Simulation summary

- hydroxylated monoclinic HfO2(001) surface (7.6 bridging OH/nm²), surface Hf atom (bonded to 6 O, and to O of the adsorbate; 1.1 Å below the adsorbate-free surface's top heavy atom) beside adsorbed atomic O, coverage = 0.95/nm2: PBEsol ΔSCF on r2SCAN+rVV10 geometries (remark: its lab check passed, but had no case like this; less sure for a transition metal in a compound) core-level Hf 4f7/2 binding-energy shift (relative to the substrate's own line) 0.12 eV